Simulation summary

We ran ωB97X-D3(BJ) on the product-side complex on the gas-phase ligand-exchange pathway from SiH2(OCH3)2 + AlH3 to SiH3OCH3 + AlH2(CH3O) (spin multiplicity 1) and found that its Al-O bond distance (bond that forms during the reaction) is 1.80 Å and its Al-O Mayer bond order (bond formed by the reaction) is 0.71.